ordered Ta0.5Nb0.5N (P-6); DFT-LDA; density of states within about 0.4 eV of the Fermi level: 0.167 states/eV per atom
In2SbBi (I-42d); r²SCAN; volume: 36.9 Å³ per atom
Ti6Mn3TlSn2 (Cmmm); GGA-PBEsol; volume: 15.9 Å³ per atom
Ag2CaPbBr6 (R3); HSE; computed band gap: 3.72 eV
L12 CrNi3 (Pm-3m), +1% uniaxial strain along [001]; GGA-PBEsol; volume: 10.7 Å³ per atom
BaSrCl4 (P4/nmm), 2 + 2 superlattice; HSE06+BSE; refractive index at 589 nm with excitons: 1.888
ordered Zr0.5Ti0.5Mn2 (F-43m); DFT-LDA; magnetic moment: 0.00 μB per atom
Hg2ZnSe3 (P3m1); HSEsol; computed smallest direct gap: 0.336 eV